## Zr₂PbB (space group R3̄m)
r²SCAN+rVV10 results
electronic density of states near the Fermi level (within about 0.2 eV): 0.288 states/eV per atom
average Fermi velocity: 6.443 10⁵ m/s